{"formula": "the aqueous cleavage of the Sn-O bond of Sn(OH)F2-OSn(OH)3 (a cluster model of SnO2) by water", "case": "3 further explicit waters, in pure water, hydrolysis", "xc": "ωB97M-V/C-PCM//B3LYP-D4", "remark": "this method missed its lab check; includes the metal's uptake of water; the metal may hold too few waters; forms with a further bridge, which can be much lower, were left out", "Gibbs energy of the reactant complex relative to the separated reactants (25 °C) [kJ/mol]": -155.8, "Gibbs energy of the transition state relative to the separated reactants (Sn-O breaks, 25 °C) [kJ/mol]": -102.1, "Gibbs energy of the product complex relative to the separated reactants (25 °C) [kJ/mol]": -120.3}
{"formula": "aqueous-phase Ge–Ge cleavage reaction of Ge(GeH3)(OH)2-GeH3 (a cluster model for Ge) with HF", "case": "no further explicit waters, etchant at 1 mol/L, direct path with no adduct", "xc": "LC-ωPBE-D3(BJ)/SMD//B3LYP-D4", "remark": "this method missed its lab check", "Gibbs energy of the reactant complex relative to the separated reactants (25 °C) [kJ/mol]": -4.8, "Gibbs energy of the transition state relative to the separated reactants (Ge-F forms, Ge-Ge breaks and H transfer, 25 °C) [kJ/mol]": 179.0, "Gibbs energy of the product complex relative to the separated reactants (25 °C) [kJ/mol]": -29.1}
{"formula": "combined attack of H3PO4 and H3O⁺ on a Si(OH)F2-OSiH3 cluster representing SiO2 with Si–O bond rupture in aqueous medium", "case": "associative reaction path, 1 M etchant as a preformed complex, 3 added explicit waters", "xc": "LC-ωPBE-D3(BJ)/SMD//B3LYP-D4", "remark": "this method missed its lab check", "Gibbs energy of the reactant complex relative to the separated reactants (25 °C) [kJ/mol]": 27.5, "Gibbs energy of the first transition state relative to the separated reactants (Si-O forms, 25 °C) [kJ/mol]": 45.5, "Gibbs energy of the first intermediate relative to the separated reactants (adduct, 25 °C) [kJ/mol]": 34.1, "Gibbs energy of the second transition state relative to the separated reactants (H transfer, 25 °C) [kJ/mol]": 58.1, "Gibbs energy of the second intermediate relative to the separated reactants (adduct, 25 °C) [kJ/mol]": 58.4, "Gibbs energy of the third transition state relative to the separated reactants (Si-O breaks, 25 °C) [kJ/mol]": 64.9}
{"formula": "H3O⁺-accompanied HF cleavage of the Si-N bond of Si(NH2)2-NH in the Si(NH2)2NH(SiH2NH)3 ring (aq, silicon nitride cluster)", "case": "associative reaction path, 1 M etchant as a preformed complex, 3 added explicit waters", "xc": "ωB97M-V/C-PCM//B3LYP-D4", "remark": "this method missed its lab check", "Gibbs energy of the reactant complex relative to the separated reactants (25 °C) [kJ/mol]": -34.3, "Gibbs energy of the first transition state relative to the separated reactants (Si-O forms, 25 °C) [kJ/mol]": -20.8, "Gibbs energy of the first intermediate relative to the separated reactants (adduct, 25 °C) [kJ/mol]": -40.1, "Gibbs energy of the second transition state relative to the separated reactants (2 H transfers, 25 °C) [kJ/mol]": -40.9, "Gibbs energy of the second intermediate relative to the separated reactants (adduct, 25 °C) [kJ/mol]": -76.4, "Gibbs energy of the third transition state relative to the separated reactants (3 H transfers, 25 °C) [kJ/mol]": -35.0}
{"formula": "HF-induced Si–Si bond breaking in water at a SiH2-Si edge position of the H-passivated Si10 cage mimicking Si(100)", "case": "3 extra explicit H2O, [etchant] = 1 M, associative pathway", "xc": "PBE0-D3(BJ)/SMD//B3LYP-D4", "remark": "this method missed its lab check", "Gibbs energy of the reactant complex relative to the separated reactants (25 °C) [kJ/mol]": 25.0, "Gibbs energy of the first intermediate relative to the separated reactants (adduct, 25 °C) [kJ/mol]": 75.9, "Gibbs energy of the second intermediate relative to the separated reactants (with the bond broken and a new group on the center, 25 °C) [kJ/mol]": 96.0, "Gibbs energy of the product complex relative to the separated reactants (25 °C) [kJ/mol]": 0.8}
{"formula": "aqueous cleavage of the Si-O bond of SiF3-OAs(OH)2 (a cluster model of arsenic-doped oxide) by water (helped by H3PO4)", "case": "3 extra explicit H2O, [etchant] = 1 M, associative pathway", "xc": "PBE0-D3(BJ)/SMD//B3LYP-D4", "remark": "this method missed its lab check", "Gibbs energy of the reactant complex relative to the separated reactants (25 °C) [kJ/mol]": 12.0}
{"formula": "aqueous cleavage of the Si-C bond of Si(OH)3-C6H5 (a cluster model of a low-k film, as made or after a plasma) by HF", "case": "3 additional explicit water molecules, 1 M etchant, direct pathway without adduct formation", "xc": "LC-ωPBE-D3(BJ)/SMD//B3LYP-D4", "remark": "this method missed its lab check", "Gibbs energy of the reactant complex relative to the separated reactants (25 °C) [kJ/mol]": 10.1, "Gibbs energy of the first transition state relative to the separated reactants (H transfer, 25 °C) [kJ/mol]": 126.3, "Gibbs energy of the intermediate relative to the separated reactants (with the bond whole, 25 °C) [kJ/mol]": 101.3, "Gibbs energy of the second transition state relative to the separated reactants (Si-F forms and Si-C breaks, 25 °C) [kJ/mol]": 129.2, "Gibbs energy of the product complex relative to the separated reactants (25 °C) [kJ/mol]": -94.6}
{"formula": "cleavage of the Si-N bond in Si(OH)3-NHSiH3 (a Si3N4 model cluster) by aqueous F⁻", "case": "2 extra explicit H2O, [etchant] = 1 M, associative pathway", "xc": "LC-ωPBE-D3(BJ)/SMD//B3LYP-D4", "remark": "this method missed its lab check", "Gibbs energy of the reactant complex relative to the separated reactants (25 °C) [kJ/mol]": 4.8, "Gibbs energy of the first transition state relative to the separated reactants (Si-F forms, 25 °C) [kJ/mol]": 21.1, "Gibbs energy of the first intermediate relative to the separated reactants (adduct, 25 °C) [kJ/mol]": 18.9, "Gibbs energy of the second transition state relative to the separated reactants (H transfer, 25 °C) [kJ/mol]": 53.3, "Gibbs energy of the second intermediate relative to the separated reactants (adduct, 25 °C) [kJ/mol]": 55.2, "Gibbs energy of the third intermediate relative to the separated reactants (adduct, 25 °C) [kJ/mol]": 40.4}